At the GGA-PBEsol level, monoclinic Ba₂LaTaO₆ (No. 12) shows a minimum optical phonon frequency ω_min at the Γ point (imaginary modes negative) of 65.46 cm^-1.

At the HSE level, triclinic Zn₂Ge₂P₂SbAs (No. 1) (+2.4% biaxial strain in the (001) plane, other dimensions held) shows a minimum optical phonon frequency ω_min at the Γ point (imaginary modes negative) of 77.84 cm^-1.

According to r²SCAN, hexagonal barium disilicide (No. 191) has a minimum optical phonon frequency ω_min at the Γ point (imaginary modes negative) of -90.75 cm^-1.

At the r²SCAN level, monoclinic CaHfSiO₅ (No. 15) shows a minimum optical phonon frequency ω_min at the Γ point (imaginary modes negative) of -51.27 cm^-1, an orientationally averaged electronic relative permittivity εr,∞ of 3.342 and a zero-frequency electronic refractive index (directional average) of 1.828.